First-principles data

crystal  case  functional  remark  lowest stable charge [e]
cubic zinc(II) sulfide  chromium-for-zinc substitution  r2SCAN with HSE06 band edges  this method missed its lab check  -1